First-principles data

- orthorhombic Rb$_2$HgBrCl$_3$ [Immm]: r²SCAN+rVV10 field gradient Vzz (Rb) -1.90 ×10²¹ V/m², field gradient's asymmetry (Rb) 0.25, quadrupole coupling size (Rb) 6.12 MHz, highest NQR line (Rb) 3.09 MHz, field gradient Vzz (Br) 29.7 ×10²¹ V/m², field gradient's asymmetry (Br) 0.12
- LiInSnF6 [P-31c, No. 163]: r2SCAN field gradient Vzz (Li) -0.044 ×10²¹ V/m², field gradient's asymmetry (Li) 0.00, quadrupole coupling size (Li) 0.043 MHz, highest NQR line (Li) 0.021 MHz, field gradient Vzz (In) 3.31 ×10²¹ V/m², field gradient's asymmetry (In) 0.00
- PtO2 [R-3m]: r²SCAN+rVV10 field gradient Vzz (O) -8.20 ×10²¹ V/m², field gradient's asymmetry (O) 0.00, quadrupole coupling size (O) 5.07 MHz, highest NQR line (O) 1.52 MHz
- tetragonal V$_2$Ni$_9$Zn [P4/mmm]: r2SCAN field gradient Vzz (V) 0.69 ×10²¹ V/m², field gradient's asymmetry (V) 0.00, quadrupole coupling size (V) 0.873 MHz, highest NQR line (V) 0.187 MHz, field gradient Vzz (Zn) 0.64 ×10²¹ V/m², field gradient's asymmetry (Zn) 0.00
- orthorhombic Ti$_4$TaPd$_3$ [Pmmm]: r2SCAN field gradient Vzz (Ta) 19.0 ×10²¹ V/m², field gradient's asymmetry (Ta) 0.92, quadrupole coupling size (Ta) 1456 MHz, highest NQR line (Ta) 284 MHz
- monoclinic Sc$_8$GaSn$_2$ [C2/m]: r2SCAN field gradient Vzz (Ga) 4.09 ×10²¹ V/m², field gradient's asymmetry (Ga) 0.16, quadrupole coupling size (Ga) 16.9 MHz, highest NQR line (Ga) 8.48 MHz, field gradient Vzz (Sn) 8.85 ×10²¹ V/m², field gradient's asymmetry (Sn) 0.26
- monoclinic Li$_4$Zn(PO$_4$)$_2$ [P2$_1$/c]: r2SCAN field gradient Vzz (Zn) -1.18 ×10²¹ V/m², field gradient's asymmetry (Zn) 0.57, quadrupole coupling size (Zn) 3.47 MHz, highest NQR line (Zn) 0.986 MHz
- orthorhombic CsCdAlF$_6$ [Imma]: r2SCAN field gradient Vzz (Cs) -1.40 ×10²¹ V/m², field gradient's asymmetry (Cs) 0.93, quadrupole coupling size (Cs) 0.116 MHz, highest NQR line (Cs) 0.023 MHz, field gradient Vzz (Cd) 6.90 ×10²¹ V/m², field gradient's asymmetry (Cd) 0.89